DFT (PBEsol) gives the rhombohedral CuNiSrSi(11$\bar{2}$0) surface (space group R3m) (10.1-Å-thick slab) a density of electronic states g(E) within roughly 0.2 eV on either side of the Fermi level of 0.642 states/eV per atom.

vdW-DF3-opt2 predicts that the D022 Ni$_{3}$Mo(100) surface (7.1-Å-thick slab) has a density of electronic states g(E) within roughly 0.2 eV on either side of the Fermi level of 0.891 states/eV per atom.

hybrid DFT (HSE06) predicts that tetragonal GaPt$_{3}$ (space group I4/mcm) has a density of electronic states g(E) within roughly 0.2 eV on either side of the Fermi level of 0.421 states/eV per atom.

DFT (r2SCAN) gives the hexagonal Ag$_{6}$LaBa$_{2}$(10$\bar{1}$0) surface (space group P6/mmm) (21.6-Å-thick slab) (remark: doubtful) a density of electronic states g(E) within roughly 0.2 eV on either side of the Fermi level of 0.564 states/eV per atom.

rev-vdW-DF2 predicts that monoclinic Sn$_{4}$CuAu$_{2}$ (space group C2/m) has a density of electronic states g(E) within roughly 0.2 eV on either side of the Fermi level of 0.337 states/eV per atom.

DFT (PBEsol) predicts that the tetragonal Ta$_{5}$Sb$_{4}$(001) surface (space group I4/m) (3.5-Å-thick slab) has a density of electronic states g(E) within roughly 0.2 eV on either side of the Fermi level of 0.885 states/eV per atom.

HISS gives the tetragonal NiBa$_{2}$O$_{4}$(001) surface (space group I4/mmm) (12.9-Å-thick slab) (remark: doubtful: the average over energy may be far from the value at the Fermi level itself, and can even change the other way) a density of electronic states g(E) within roughly 0.2 eV on either side of the Fermi level of 0.224 states/eV per atom.

DFT (r2SCAN) predicts that the (11-20) surface of Sc2SnN (space group P63/mmc) (8.2 Å film) has a density of electronic states g(E) within roughly 0.2 eV on either side of the Fermi level of 0.559 states/eV per atom.

r2SCAN+SOC predicts that the hexagonal ZnCuHf(11$\bar{2}$0) surface (space group P$\bar{6}$m2) (12.8-Å-thick slab) has a density of electronic states g(E) within roughly 0.2 eV on either side of the Fermi level of 0.801 states/eV per atom.

DFT (PBEsol) gives the (110) surface of PtCu4 (space group I4/mmm) (5.8 Å film) a density of electronic states g(E) within roughly 0.2 eV on either side of the Fermi level of 0.445 states/eV per atom.

TM gives the trigonal Au$_{2}$MgSrGe$_{2}$(11$\bar{2}$0) surface (space group P$\bar{3}$m1) (11.1-Å-thick slab) (remark: doubtful) a density of electronic states g(E) within roughly 0.2 eV on either side of the Fermi level of 0.450 states/eV per atom.

DFT (PBEsol) predicts that rhombohedral Ir$_{3}$Fe$_{2}$ (space group R$\bar{3}$m) has a density of electronic states g(E) within roughly 0.2 eV on either side of the Fermi level of 1.097 states/eV per atom, a spin polarization P close to the Fermi level of 7.13 %, a VRH shear modulus G of 179.3 GPa, a polycrystalline Young's modulus (Hill) of 443.6 GPa, a C$_{11}$ of 566.8 GPa and a C$_{12}$ of 158.5 GPa.

DFT (PBEsol) gives a thin film exposing the (100) face of Co$_{2}$ZrP$_{2}$ (film thickness ~7 Å, plane indexed on the ordered lattice, Mn replacing the outermost Co atoms) a density of electronic states g(E) within roughly 0.2 eV on either side of the Fermi level of 0.868 states/eV per atom, a spin polarization P close to the Fermi level of 13.72 % and a maximum local spin moment of 2.108 Bohr magnetons.

DFT (PBEsol) predicts that the (10-10) surface of SrZn2 (space group P63/mmc) (5.0 Å film) (remark: doubtful) has a density of electronic states g(E) within roughly 0.2 eV on either side of the Fermi level of 0.523 states/eV per atom.

optPBE-vdW gives orthorhombic AlZn$_{2}$CaSi (space group Imm2) a density of electronic states g(E) within roughly 0.2 eV on either side of the Fermi level of 0.206 states/eV per atom.

HISS gives hexagonal AgBaSi (space group P6$_{3}$/mmc) a density of electronic states g(E) within roughly 0.2 eV on either side of the Fermi level of 0.562 states/eV per atom.